First-principles data

| Crystal | System | Method | Remark | Result |
|---|---|---|---|---|
| reaction in water of the OH⁻ anion with the silicon nitride model compound Si(NH₂)(OH)₂-N(SiH₃)₂ to break the Si–N bond | associative attack at 1 molar etchant, with 3 more water molecules included explicitly | r²SCAN-D4/SMD//B3LYP-D4 | this method missed its lab check | Gibbs energy of the reactant complex relative to the separated reactants (25 °C) -13.0 kJ/mol; Gibbs energy of the first transition state relative to the separated reactants (Si-O forms and H transfer, 25 °C) 38.7 kJ/mol; Gibbs energy of the first intermediate relative to the separated reactants (adduct, 25 °C) 16.1 kJ/mol; Gibbs energy of the second transition state relative to the separated reactants (H transfer, 25 °C) 24.8 kJ/mol; Gibbs energy of the second intermediate relative to the separated reactants (adduct, 25 °C) 12.6 kJ/mol; Gibbs energy of the third intermediate relative to the separated reactants (adduct, 25 °C) -5.9 kJ/mol |
| aqueous-phase Ti–O bond scission by HF + H₃O⁺ in the TiO₂ model cluster Ti(OH)₂F-OTi(OH)₃ | route starting with metal binding of the new group, in 1 M pre-associated etchant with 3 extra explicit solvent waters | r²SCAN-D4/SMD//B3LYP-D4 | this method missed its lab check; includes the metal's uptake of water; the metal may hold too few waters; forms with a further bridge, which can be much lower, were left out | Gibbs energy of the reactant complex relative to the separated reactants (25 °C) -8.8 kJ/mol; Gibbs energy of the first intermediate relative to the separated reactants (with the bond whole and a new group other than water on the metal, 25 °C) -64.5 kJ/mol; Gibbs energy of the second transition state relative to the separated reactants (H transfer, 25 °C) -35.7 kJ/mol; Gibbs energy of the second intermediate relative to the separated reactants (with the bond whole and a new group other than water on the metal, 25 °C) -38.8 kJ/mol; Gibbs energy of the third transition state relative to the separated reactants (Ti-O breaks, 25 °C) -9.0 kJ/mol; Gibbs energy of the product complex relative to the separated reactants (25 °C) -28.6 kJ/mol |
| aqueous cleavage of the Si-F bond of Si(OSiH3)3-F (a cluster model of fluorinated SiO2) by acid hydrolysis with H3O⁺ | associative attack at 1 molar etchant, with 3 more water molecules included explicitly | r²SCAN-D4/SMD//B3LYP-D4 | this method missed its lab check; probably too high, as the hydronium must stay beside the bond | Gibbs energy of the reactant complex relative to the separated reactants (25 °C) 44.2 kJ/mol; Gibbs energy of the first transition state relative to the separated reactants (Si-O forms, 25 °C) 77.3 kJ/mol; Gibbs energy of the intermediate relative to the separated reactants (adduct, 25 °C) 72.2 kJ/mol; Gibbs energy of the second transition state relative to the separated reactants (Si-F breaks and 2 H transfers, 25 °C) 103.1 kJ/mol; Gibbs energy of the product complex relative to the separated reactants (25 °C) 61.5 kJ/mol |
| aqueous cleavage of the Si-Si bond of SiH3-SiH3 (a cluster model of silicon) by acid hydrolysis with H3O⁺ | explicit solvation by 3 extra waters, 1 molar etchant, direct channel, not via an adduct | PBE0-D3(BJ)/SMD//B3LYP-D4 | this method missed its lab check; probably too high, as the hydronium must stay beside the bond | Gibbs energy of the reactant complex relative to the separated reactants (25 °C) 30.5 kJ/mol; Gibbs energy of the transition state relative to the separated reactants (Si-O forms, Si-Si breaks and 2 H transfers, 25 °C) 167.6 kJ/mol; Gibbs energy of the product complex relative to the separated reactants (25 °C) -15.1 kJ/mol |
| the aqueous oxidation of the Ga-Sb bond of GaCl2(H2O)-SbH2 (a cluster model of GaSb) by Br2 | 3 further explicit waters, etchant at 1 mol/L, multistep oxidation | LC-ωPBE-D3(BJ)/SMD//B3LYP-D4 | this method missed its lab check; includes the metal's uptake of water; the metal may hold too few waters | Gibbs energy of the reactant complex relative to the separated reactants (25 °C) 25.4 kJ/mol; Gibbs energy of the first intermediate relative to the separated reactants (with the bond whole and no new group other than water on the metal after the oxidant has split, 25 °C) -171.4 kJ/mol; Gibbs energy of the second intermediate relative to the separated reactants (with the bond whole and no new group other than water on the metal after the oxidant has split, 25 °C) -206.9 kJ/mol; Gibbs energy of the third transition state relative to the separated reactants (Ga-Sb breaks, 25 °C) -191.2 kJ/mol; Gibbs energy of the product complex relative to the separated reactants (25 °C) -258.8 kJ/mol |
| aqueous cleavage of the Si-O bond of Si(OSiH3)2(OH)-OSiH3 (a cluster model of SiO2) by water (helped by acetic acid) | associative attack at 1 molar etchant, with 3 more water molecules included explicitly | PBE0-D3(BJ)/SMD//B3LYP-D4 | this method missed its lab check | Gibbs energy of the reactant complex relative to the separated reactants (25 °C) 12.6 kJ/mol; Gibbs energy of the first transition state relative to the separated reactants (Si-O forms, 25 °C) 66.5 kJ/mol; Gibbs energy of the intermediate relative to the separated reactants (adduct, 25 °C) 57.9 kJ/mol; Gibbs energy of the second transition state relative to the separated reactants (Si-O breaks and 2 H transfers, 25 °C) 80.3 kJ/mol; Gibbs energy of the product complex relative to the separated reactants (25 °C) 24.4 kJ/mol |
| aqueous cleavage of the Al-O bond of [AlF2(H2O)3-OH2]⁺ by water | extra explicit H2O: 3, medium: pure water, reaction: water exchange | DLPNO-CCSD(T)/CBS//B3LYP-D4 plus ωB97M-V/SMD solvation | this method missed its lab check | Gibbs energy of the reactant complex relative to the separated reactants (25 °C) 1.6 kJ/mol; Gibbs energy of the transition state relative to the separated reactants (Al-O breaks, 25 °C) 30.9 kJ/mol; Gibbs energy of the product complex relative to the separated reactants (25 °C) -0.2 kJ/mol |
| aqueous cleavage of the Si-O bond of Si(OH)3-OH by HF with acetic acid | associative route in 1 M pre-associated etchant with 3 extra explicit solvent waters | ωB97M-V/SMD//B3LYP-D4 | this method missed its lab check | Gibbs energy of the reactant complex relative to the separated reactants (25 °C) 20.9 kJ/mol; Gibbs energy of the first transition state relative to the separated reactants (Si-F forms, 25 °C) 48.8 kJ/mol; Gibbs energy of the first intermediate relative to the separated reactants (adduct, 25 °C) 33.1 kJ/mol; Gibbs energy of the second intermediate relative to the separated reactants (adduct, 25 °C) 15.3 kJ/mol; Gibbs energy of the third intermediate relative to the separated reactants (adduct, 25 °C) 15.2 kJ/mol; Gibbs energy of the third transition state relative to the separated reactants (Si-O breaks, 25 °C) 19.1 kJ/mol |
| Si-O bond breaking by HF₂⁻(aq) in SiO₂ modeled as a Si(OH)₃-OSiH₃ cluster | associative attack at 1 molar etchant, with 3 more water molecules included explicitly | ωB97M-V/C-PCM//B3LYP-D4 | this method missed its lab check | Gibbs energy of the reactant complex relative to the separated reactants (25 °C) 18.9 kJ/mol; Gibbs energy of the first transition state relative to the separated reactants (Si-F forms and H transfer, 25 °C) 46.0 kJ/mol; Gibbs energy of the intermediate relative to the separated reactants (adduct, 25 °C) 30.8 kJ/mol; Gibbs energy of the second transition state relative to the separated reactants (Si-O breaks and H transfer, 25 °C) 41.6 kJ/mol; Gibbs energy of the product complex relative to the separated reactants (25 °C) 6.2 kJ/mol |
| F⁻-mediated splitting of SiH₂(OH)-GeH₃ (SiGe model cluster) at its Si–Ge bond under aqueous conditions | associative attack at 1 molar etchant, with 3 more water molecules included explicitly | ωB97M-V/SMD//B3LYP-D4 | this method missed its lab check | Gibbs energy of the reactant complex relative to the separated reactants (25 °C) 22.3 kJ/mol; Gibbs energy of the first intermediate relative to the separated reactants (adduct, 25 °C) 28.7 kJ/mol; Gibbs energy of the second transition state relative to the separated reactants (Si-Ge breaks, 25 °C) 30.4 kJ/mol; Gibbs energy of the second intermediate relative to the separated reactants (with the bond broken and a new group on the center, 25 °C) 20.3 kJ/mol; Gibbs energy of the third transition state relative to the separated reactants (H transfer, 25 °C) 25.0 kJ/mol; Gibbs energy of the product complex relative to the separated reactants (25 °C) -53.5 kJ/mol |
| aqueous cleavage of the Si-O bond of SiF3-OPO(OH)2 (a cluster model of phosphosilicate glass) by water (helped by H3PO4) | associative attack at 1 molar etchant, with 3 more water molecules included explicitly | r²SCAN-D4/SMD//B3LYP-D4 | this method missed its lab check | Gibbs energy of the reactant complex relative to the separated reactants (25 °C) -13.8 kJ/mol; Gibbs energy of the first transition state relative to the separated reactants (Si-O forms, 25 °C) -9.8 kJ/mol; Gibbs energy of the first intermediate relative to the separated reactants (adduct, 25 °C) -25.1 kJ/mol; Gibbs energy of the second transition state relative to the separated reactants (H transfer, 25 °C) -17.1 kJ/mol; Gibbs energy of the second intermediate relative to the separated reactants (adduct, 25 °C) -41.1 kJ/mol; Gibbs energy of the third transition state relative to the separated reactants (Si-O breaks, 25 °C) -19.5 kJ/mol |
| F⁻-induced scission of the Ge-H bond of GeH(GeH₃)(OH)-H (a Ge model cluster) in water | associative attack at 1 molar etchant, with 3 more water molecules included explicitly | PBE0-D3(BJ)/SMD//B3LYP-D4 | this method missed its lab check | Gibbs energy of the reactant complex relative to the separated reactants (25 °C) 26.0 kJ/mol; Gibbs energy of the first transition state relative to the separated reactants (Ge-F forms, 25 °C) 109.7 kJ/mol; Gibbs energy of the first intermediate relative to the separated reactants (adduct, 25 °C) 64.8 kJ/mol; Gibbs energy of the second intermediate relative to the separated reactants (with the bond broken and a new group on the center, 25 °C) 137.9 kJ/mol; Gibbs energy of the product complex relative to the separated reactants (25 °C) 39.2 kJ/mol |
| Ge–H bond rupture by H2O attack on the Ge model cluster GeH(GeH₃)₂–H in liquid water | neat H₂O, direct path not via an adduct, 6 added explicit H₂O | PBE0-D3(BJ)/SMD//B3LYP-D4 | this method missed its lab check | Gibbs energy of the reactant complex relative to the separated reactants (25 °C) 17.2 kJ/mol; Gibbs energy of the transition state relative to the separated reactants (Ge-O forms, Ge-H breaks and H transfer, 25 °C) 185.4 kJ/mol; Gibbs energy of the product complex relative to the separated reactants (25 °C) 24.4 kJ/mol |
| the aqueous cleavage of the Si-O bond of SiF3-OSi(OH)3 (a cluster model of SiO2) by H3PO4 with H3O⁺ | 3 further explicit waters, etchant at 1 mol/L, its parts already together, associative path | ωB97M-V/C-PCM//B3LYP-D4 | this method missed its lab check | Gibbs energy of the reactant complex relative to the separated reactants (25 °C) 24.9 kJ/mol; Gibbs energy of the first intermediate relative to the separated reactants (adduct, 25 °C) 27.9 kJ/mol; Gibbs energy of the second intermediate relative to the separated reactants (adduct, 25 °C) 64.9 kJ/mol; Gibbs energy of the third intermediate relative to the separated reactants (adduct, 25 °C) 56.0 kJ/mol; Gibbs energy of the fourth transition state relative to the separated reactants (Si-O breaks, 25 °C) 56.2 kJ/mol; Gibbs energy of the product complex relative to the separated reactants (25 °C) 30.3 kJ/mol |
| the aqueous cleavage of the Si-N bond of Si(CH3)(OH)2-NHSiH3 (a cluster model of SiCN) by HF2⁻ | 3 further explicit waters, etchant at 1 mol/L, associative path | LC-ωPBE-D3(BJ)/SMD//B3LYP-D4 | this method missed its lab check | Gibbs energy of the reactant complex relative to the separated reactants (25 °C) 20.3 kJ/mol; Gibbs energy of the first transition state relative to the separated reactants (Si-F forms, 25 °C) 66.3 kJ/mol; Gibbs energy of the intermediate relative to the separated reactants (adduct, 25 °C) 17.6 kJ/mol; Gibbs energy of the product complex relative to the separated reactants (25 °C) -13.1 kJ/mol |
| aqueous cleavage of the Si-C bond of Si(OH)3-C≡CH (a cluster model of a low-k film, as made or after a plasma) by OH⁻ | associative attack at 1 molar etchant, with 3 more water molecules included explicitly | PBE0-D3(BJ)/SMD//B3LYP-D4 | this method missed its lab check | Gibbs energy of the reactant complex relative to the separated reactants (25 °C) -24.0 kJ/mol; Gibbs energy of the first transition state relative to the separated reactants (Si-O forms and H transfer, 25 °C) 40.1 kJ/mol; Gibbs energy of the intermediate relative to the separated reactants (adduct, 25 °C) 3.6 kJ/mol; Gibbs energy of the second transition state relative to the separated reactants (Si-C breaks and H transfer, 25 °C) 25.1 kJ/mol; Gibbs energy of the product complex relative to the separated reactants (25 °C) -60.8 kJ/mol |